Q: What does EV93 give for IrTi₇ (Fm-3m)?
A: The calculated bandgap energy is 0.0 eV.

Q: What does DFT-HSE06 give for AuCu₄Gd (F-43m) (remark: doubtful)?
A: The calculated bandgap energy is 0.0 eV.

Q: What does LDA (VWN) give for CuFe₄Ta₅ (P4/mmm)?
A: The calculated bandgap energy is 0.0 eV.

Q: What does DFT-HSE06 give for Ag₆O₈SSn (I4₁/amd) (biaxially strained by +1% in the (110) plane)?
A: The calculated bandgap energy is 0.6 eV.

Task: estimate the PBEsol+DMFT result for HfS₈Ta₂V (P2/m).
Answer: calculated bandgap energy 0.0 eV

Q: What does HSE06@PBE give for AlAs₂B (Cm)?
A: The calculated bandgap energy is 1.1 eV.

Task: estimate the DFT-HSE06 result for ordered Sr₀.₅Ca₀.₅IrAl₃ (Amm2).
Answer: calculated bandgap energy 0.0 eV

Q: What does HSE06+D3(BJ) give for Pt₃S₃Se₇Ti₂ (P3m1) (pressurized to 4 GPa)?
A: The calculated bandgap energy is 0.0 eV.

Experimentally, unstrained As2O3 (phase not stated) has a band gap of 4.0 eV.
Q: What does rev-vdW-DF2 give for As₂O₃ (R3m) (-3% strain applied along the [1-100] axis) (remark: doubtful: it relaxed to a cell whose proportions differ from the given one's by over 8%)?
A: The calculated bandgap energy is 2.6 eV.

Q: What does DSH give for Br₂CSe₄ (Pna2₁) (+1.5% strain applied along the [010] axis)?
A: The calculated bandgap energy is 3.0 eV.

Q: What does DFT-r2SCAN give for O₅Sc₂Sr₂ (P4/mmm) (-3% axial strain along [100] at fixed cross-section)?
A: The calculated bandgap energy is 2.5 eV.

Task: estimate the rVV10 result for CTe₁₄ (R-3m).
Answer: calculated bandgap energy 0.4 eV

Task: estimate the WC result for Mg4Pd3In (P4/mmm) (+2.4% uniaxial strain along [001]).
Answer: calculated bandgap energy 0.0 eV

Task: estimate the revTPSS result for NaLiRu2Se6 (C2).
Answer: calculated bandgap energy 0.0 eV

Q: What does LDA (VWN) give for CrRbSe₂ (R-3m)?
A: The calculated bandgap energy is 0.7 eV.

Task: estimate the PBEsol+DMFT result for CaMn₂O₃ (Immm).
Answer: calculated bandgap energy 3.7 eV

Task: estimate the GW (G₀W₀@PBEsol) result for MgZnSe2 (R3m) (+2.4% biaxial strain in the (10-10) plane).
Answer: calculated bandgap energy 2.4 eV

Q: What does sX-LDA give for ordered CrAl₀.₅In₀.₅Se₃ (Cm) (↑↓↑↓ spin stacking of (001) planes)?
A: The calculated bandgap energy is 1.0 eV.

Q: What does DFT-PBEsol give for BaCuZn₂ (Cmcm) ((100)-plane biaxial strain: +3%, cell clamped out of plane)?
A: The calculated bandgap energy is 0.0 eV.

Task: estimate the DFT (LDA) result for PbGe4SiN8 (I-4) (+1.6% uniaxial strain along [001]).
Answer: calculated bandgap energy 1.2 eV

Q: What does vdW-DF-cx give for PdInSn (P4mm) (at 4 GPa)?
A: The calculated bandgap energy is 0.0 eV.

Task: estimate the DSH result for tetragonal Ge₂O₇Y₂.
Answer: calculated bandgap energy 7.5 eV

Task: estimate the DFT-HSE06 result for ordered PbS₀.₇₅Te₀.₂₅ (Cmmm).
Answer: calculated bandgap energy 0.6 eV

Task: estimate the SCAN0 result for AsInO₄ (C222₁).
Answer: calculated bandgap energy 5.4 eV